DFT results

According to r2SCAN meta-GGA, Bi3Sb in R3m, rhombohedral has a plasmonic figure of merit −ε′/ε″ at 1550 nm of 0.00, a reflectance at 1550 nm of 74 % and a reflectance difference between polarizations at 1550 nm of 10 points.